First-principles data

At the r2SCAN level, ReNi7 in P-6m2 shows an E_form of 0.09 eV atom⁻¹.

According to r2SCAN+D3(BJ), rhombohedral IrCdF6 in R-3, no. 148 has an E_form of -1.96 eV atom⁻¹.

According to rSCAN, tetragonal Rh3MoTi4 in P4/mmm, no. 123 (remark: doubtful: it includes the strain energy of another functional's geometry) has an E_form of -0.69 eV atom⁻¹.

At the HSE06 level, tetragonal AlCu2Hf2SiAs2 in P-4m2, no. 115 shows an E_form of -0.59 eV atom⁻¹.

According to PET-OMat-S (machine-learned potential), orthorhombic AlKSeTe in P222_1, no. 17 has an E_form of -0.94 eV atom⁻¹.

At the LDA level, orthorhombic Zn3Au in Pmm2, no. 25 (remark: doubtful: it includes the strain energy of another functional's geometry) shows an E_form of -0.13 eV atom⁻¹. In the lab, Zn3Au (Pm-3n) shows a formation enthalpy of -93.8 kJ/mol (298 K).

At the LDA level, triclinic C10CdMn2O10 in P-1, no. 2 (remark: doubtful: it includes the strain energy of another functional's geometry) shows an E_form of -0.78 eV atom⁻¹.

According to r2SCAN, cubic MoPbF6 in Fm-3m, no. 225 has an E_form of -2.62 eV atom⁻¹.

At the PET-OMat-S (machine-learned potential) level, orthorhombic Mn2B2Ge in Cmmm, no. 65 shows an E_form of -0.19 eV atom⁻¹.

According to SevenNet-0 (machine-learned potential), orthorhombic Pb2MgSeTe2 in Immm, no. 71 has an E_form of -0.61 eV atom⁻¹.

At the SOGGA level, monoclinic Zn2Pb2STe3 in C2/m, no. 12 (remark: doubtful: it includes the strain energy of another functional's geometry) shows an E_form of -0.21 eV atom⁻¹.

At the PET-OMat-S (machine-learned potential) level, tetragonal Rb2TeCl4I2 in I4/m, no. 87 shows an E_form of -1.28 eV atom⁻¹.

According to PBEsol, tetragonal CdPb2O3 in I4/mmm, no. 139 has an E_form of -1.05 eV atom⁻¹.

At the RPA@r2SCAN level, PdS5 in C2/m (remark: doubtful: it includes the strain energy of another functional's geometry) shows an E_form of -0.07 eV atom⁻¹.

According to TM, orthorhombic Au2Cu2Mg6Ba in Amm2, no. 38 (remark: doubtful: it includes the strain energy of another functional's geometry) has an E_form of -0.20 eV atom⁻¹.

According to MACE-MPA-0+D3(BJ) (machine-learned potential), CdI2-type silicon(IV) sulfide has an E_form of -0.68 eV atom⁻¹. In experiments on SiS2 (Ibam), the formation enthalpy is -250.6 kJ/mol (298 K).